Relaxed structures from a DFT study of these cases:
- the etch step (*Ge)GeI3 + I2(g) → *GeI + GeI4(g) (I2 breaking the last Ge-Ge back bond; once the site has reacted with 2 HI) on Ge(111), with one H on each top Ge atom
- the etch step I2(g) → I (on its neighbour I) + I (on the site's own Ge), with the surface's Ge-I parted (the first reaction of I2 near the Ge-Ge back bond of (*Ge)GeI3; once the site has reacted with 2 HI) on Ge(111), with one H on each top Ge atom

They can include metastable forms and reference structures, such as a clean host or a free molecule. Learned potentials proposed many of the starting structures, and made any amorphous part.

A slab (Ge54H19I5), relaxed in r2SCAN+rVV10 with the first 27 atoms held:
78
Lattice="11.9997 0 0 -5.9999 10.3921 0 0 0 30" pbc="T T F"
H 0 0 6
H 4 0 6
H 8 0 6
H -2 3.464 6
H 2 3.464 6
H 6 3.464 6
H -4 6.928 6
H 0 6.928 6
H 4 6.928 6
Ge 0 0 7.541
Ge 4 0 7.541
Ge 8 0 7.541
Ge -2 3.464 7.541
Ge 2 3.464 7.541
Ge 6 3.464 7.541
Ge -4 6.928 7.541
Ge 0 6.928 7.541
Ge 4 6.928 7.541
Ge 0 2.309 8.358
Ge 4 2.309 8.358
Ge 8 2.309 8.358
Ge -2 5.773 8.358
Ge 2 5.773 8.358
Ge 6 5.773 8.358
Ge -4 9.237 8.358
Ge 0 9.237 8.358
Ge 4 9.237 8.358
Ge -0.011 2.296 10.794
Ge 4.005 2.349 10.845
Ge 8.01 2.291 10.789
Ge -1.989 5.766 10.771
Ge 1.999 5.769 10.811
Ge 6.002 5.777 10.812
Ge -4.007 9.249 10.764
Ge 0.013 9.241 10.771
Ge 4.002 9.216 10.805
Ge -2.002 8.094 11.505
Ge 6.004 1.148 11.605
Ge 10.001 1.128 11.633
Ge 2.002 1.156 11.599
Ge -0.001 4.603 11.607
Ge 8.017 4.608 11.561
Ge 1.988 8.07 11.625
Ge 6.025 8.083 11.624
Ge 3.999 4.691 11.775
Ge -2.013 8.085 13.894
Ge 1.979 1.067 14.025
Ge 6.03 1.066 14.035
Ge -0.036 4.588 14.041
Ge 8.051 4.591 13.972
Ge 9.996 1.087 14.082
Ge 1.891 8.032 14.061
Ge 6.105 8.032 14.062
Ge 4.005 4.405 14.333
H 4.892 7.204 14.512
H 3.079 7.206 14.582
Ge 6.146 3.36 14.82
Ge 9.993 3.405 14.844
Ge -3.895 6.884 14.774
Ge -0.122 6.909 14.771
Ge -1.999 10.343 14.808
Ge 1.877 3.337 14.889
Ge 2.007 10.309 14.868
Ge 5.994 10.319 14.867
H 6.365 3.361 16.331
H -3.693 6.882 16.29
H -0.352 6.993 16.278
H -1.999 10.264 16.344
H 1.728 3.247 16.416
H 9.967 3.46 16.38
H 1.955 10.307 16.399
H -5.945 10.365 16.401
Ge 4.011 5.473 16.827
I 1.886 6.357 17.948
I 5.753 7.056 17.852
I 4.254 3.263 18.3
I 7.293 2.038 18.679
I 9.756 0.837 18.811
